Calculated properties

SnCl4 adsorbed on α-quartz SiO2(0001) with 9.7 geminal silanols per nm², coverage 0.70 per nm², intact by rev-vdW-DF2//r²SCAN+rVV10 (remark: the same calculation in r2SCAN+rVV10 missed its lab check) => adsorption energy (negative if bound) -0.44 eV